Calculated properties

HSE06 hybrid DFT run on diamond cubic Si in Fd-3m, As on Si's site next to a vacancy of Si, charge 0, spin 1/2, about Cs symmetry, nucleus: Si with 4 Si at 2.34 to 2.38 Å, 5.91 Å from the atom with the most spin, mean of 2 alike (remark: the isotropic part lacks core polarization) finished: isotropic ²⁹Si hyperfine coupling a = -17.2 MHz, axial ²⁹Si hyperfine coupling b (A∥ = a + 2b) = -3.22 MHz